Calculated properties

Crystal; Symmetry; Theory; Remark; Formation energy from the elements [eV/atom]; observed
Hg5S4Se; Imm2; PBEsol; -; -0.20; -
rhombohedral Al₅N₄Sb; R3m; PBEsol; -; -1.05; -
rhombohedral CdGaAsTe; R3m; LDA; doubtful: it includes the strain energy of another functional's geometry; -0.22; -
trigonal LiLaS₂; P-3m1; WC; -; -1.83; -
trigonal In₂Ga₂Sb₃As; P3m1; r²SCAN+D4; -; -0.18; -
orthorhombic Ga₂S₂Se; Imm2; PET-OMAD-S (machine-learned potential); -; -0.63; -
rhombohedral FrRb₂Ag₃Bi₂; R-3m; PBEsol; -; -0.23; -
hexagonal MoB₂; P6₃/mmc; rSCAN; doubtful: it includes the strain energy of another functional's geometry; -0.45; MoB2 (phase not stated): formation enthalpy -23 kcal/mol, or -0.332 eV/atom (298 K)